Simulation summary

Compound  Space group  Case  Theory  Remark  Result  lab value
LiYI4  P2/m  (001) surface  r2SCAN+D4  -  surface energy γ 0.1 J/m²  -
Cd2ZnTe3  Cc  Fe on Zn's site  r2SCAN+rVV10, against HSE06's band edges  -  donor level below the CBM 1.35 eV; acceptor level position above E$_v$ 1.61 eV; deepest defect level measured from the nearest band edge 0.41 eV  -
Y$_6$WO$_{12}$  #148  -  r2SCAN+rVV10  -  position of the hole polaron level relative to the valence band edge 1.95 eV; self-trapping energy E$_{ST}$ of a hole 0.724 eV  -
magnesium orthotellurate (Mg$_3$TeO$_6$)  #148  -  DFT (r2SCAN)  -  crystallographic density D$_x$ 4.47 g/cm3; E$_{compound}$ − E$_{competing}$ phases -49 meV/atom; cohesive energy (E$_{coh}$) 4.78 eV per atom  density 4.47 g/cm³ (rhombohedral Mg3TeO6 type, X-ray density)
Mg$_3$HgTe$_4$  #121  -  r2SCAN+rVV10  -  bulk elastic modulus 40 GPa  -
CaMg$_{24}$Zn$_3$Ni$_4$O$_{32}$  #139  -  r2SCAN+U  -  ΔE$_f$ -2.7 eV per atom  -
Ca$_2$AgAu$_2$(112) surface  #71  -  DFT (r2SCAN)  -  E$_{vac}$ − E$_F$ 3.2 eV  -
Y$_{15}$Au$_{16}$Sb(111) surface  #225  -  DFT (r2SCAN)  -  surface energy γ 1.1 J/m²  -
Ag$_2$Ga$_2$Te$_3$Se  #5  -  QSGW with the vertex  -  bandgap E$_g$ (QSGW + vertex) 1.53 eV; E$_g$^dir (QSGW + vertex) 1.53 eV  -
CaTi$_2$N$_3$  #164  -  revTPSS  -  ΔE$_f$ -1.6 eV per atom  -
wurtz-stannite Ag$_2$CdGeS$_4$(010) surface  -  -  DFT (r2SCAN)  -  surface energy γ 0.2 J/m²  -
Cu$_{18}$Sc$_{17}$TiO$_{36}$  #164  -  r2SCANh  the magnetic order is undecided  largest atomic magnetic moment 0.71 Bohr magnetons; spontaneous magnetization 0.01 T  -
pyrophanite (manganese metatitanate)  #148  (01$\bar{1}$2) face  the study of adsorption in HSE06+D4 (starting from r2SCAN's structures)  -  ΔE$_{ads}$ of H (HSE06-D4) 0.25 eV  -
AgAsS2  R-3  -  HSE06 with spin-orbit coupling where it matters, at 300 K  -  hole density-of-states effective mass (HSE06) 5.08 mₑ  -
BaMg$_3$GeN$_4$  #2  carriers: electrons  HSE06 with spin-orbit coupling where it matters, at 300 K  -  electron density-of-states effective mass (HSE06) 1.71 mₑ  -
3C-carborundum  #216  H$_\text{i}$  the study of a defect in DD-RSH-CAM (with r2SCAN's lattice and size correction)  -  defect acceptor ionization energy E$_A$ − E$_V$ from DD-RSH-CAM 1.92 eV; distance of the deepest charge transition level from the closer band edge, calculated with DD-RSH-CAM 0.53 eV; interstitial H donor level below the CBM (DD-RSH-CAM) 0.53 eV; H⁺ interstitial formation energy for E$_F$ at the top of the valence band (DD-RSH-CAM, chemical potential set by H$_2$ gas) 1.16 eV  -
Tb2MnSbO7  Imma  -  r2SCAN+U  -  crystallographic density D$_x$ 7.47 g/cm3; E$_{compound}$ − E$_{competing}$ phases 9 meV/atom  -
Sc$_2$In$_4$O$_9$  #165  -  DFT (r2SCAN)  -  cell volume per atom 12 Å^3/atom  -
LaCu3Fe4O12  Im-3  neutral O vacancy, O-rich  DFT (r2SCAN)  -  formation energy E$_f$ 2.1 eV  -
Zr$_4$CuN$_2$  #63  Ag$_\text{i}$  DFT (r2SCAN)  with one Cu atom pushed out of its site, with the framework broken  binding energy of a single interstitial Ag atom -3.71 eV  -
UFeGa  P-62m  (20-21) surface  DFT (r2SCAN)  -  surface energy γ 1.4 J/m²  -
Fe$_3$Co$_2$  #166  double counting: fixed, kelvin: 600  r2SCAN+DMFT at 600 K with a fixed double counting  -  magnetic-ion contribution to the states at the poorer edge of the DMFT gap (0 if there is no gap or a wide band sets it) 0.00 %  -
double perovskite Ca$_2$ZnWO$_6$(11$\bar{3}$) surface  -  -  DFT (r2SCAN)  -  surface energy γ 1.1 J/m²  -
Hg$_2$CdS$_3$  #9  S$_\text{i}$  the study of a defect in DD-RSH-CAM (with r2SCAN+rVV10's lattice and size correction)  -  E$_C$ − E$_D$ (DD-RSH-CAM) 0.42 eV; distance of the deepest charge transition level from the closer band edge, calculated with DD-RSH-CAM 0.42 eV  -
Rh$_3$B(010) surface  #63  -  the study of adsorption in HSE06 (starting from r2SCAN's structures)  -  adsorption energy E$_{ads}$ of H at the HSE06 level -0.617 eV  -
ZnInPSe  #160  -  HSE06 with spin-orbit coupling where it matters, averaged at 300 K, over all directions  -  avg. m$_h$* at the HSE06 level 0.51 mₑ  -
HfWRe(103) surface  #74  -  DFT (r2SCAN)  -  E$_{vac}$ − E$_F$ 4.3 eV  -
LaHg$_5$  #189  -  DFT (r2SCAN)  -  cell volume per atom 25 Å^3/atom  -
In$_2$SnSe$_4$  #70  -  r2SCAN+rVV10  -  crystallographic density D$_x$ 5.64 g/cm3; E$_{compound}$ − E$_{competing}$ phases 43 meV/atom; cohesive energy (E$_{coh}$) 3.37 eV per atom  -
PrSiS$_3$  #14  -  hybrid DFT (HSE06)  4f levels left out  theoretical E$_g$^dir 3.26 eV; theoretical band-gap energy (incl. SOC) 3.05 eV  -
Cd$_4$Se$_3$S  #31  K$_\text{i}$  a hydrogen-like model (on r2SCAN's band mass)  a hydrogen-like estimate  donor level below the CBM 0.02 eV; deepest defect level measured from the nearest band edge 0.02 eV  -
Sr5LaO6  C2/m  -  DFT (r2SCAN)  -  ΔE$_f$ -3.0 eV per atom  -